First-principles data

RPBE run on O interstitial at the asymmetric Σ27 (1 -4 1)/(-11 -4 5) grain boundary in bcc W (θ = 35.4°), site no. 63 of 88 in order of increasing energy from a machine-learning potential, 0.78 solutes per nm² (remark: not checked against measurements) finished: segregation energy from its most stable site in bulk W (negative if bound) = -0.83 eV